| Crystal | System | Method | Remark | Result |
|---|---|---|---|---|
| gas-phase dissociative electron attachment e⁻ + Co(allyl)(CO) → Co(CO) + allyl⁻ | - | ωB97M-V//ωB97X-D3(BJ) | not checked against measurements; spin-contaminated | thermochemical threshold at 0 K 2.16 eV |
| thermal ALD of NiAl on Al/Ni-terminated NiAl(110) from Ni(Me-amd)2, then Al(N(CH3)2)3, then H2 | doses: 10 Pa for 2 s then 100 Pa for 10 s then 100 Pa for 10 s, with 5 s purges, Me-amd: N,N'-dimethylacetamidinate | a mean-field microkinetic model on RPBE//rev-vdW-DF2 (worse than guessing on published processes) | this model missed its lab check; growth from the precursor alone may be false; the precursor already loosens a ligand as it lands; the model has no sink for the precursor's carbon, so any that stays limits growth; no growth of NiAl, with solid C favoured; that may be false, as this functional puts deposition too far uphill; not yet steady | net per-cycle Al growth at 100 °C 0.00 atoms/nm²; net per-cycle Ni growth at 100 °C 0.081 atoms/nm² |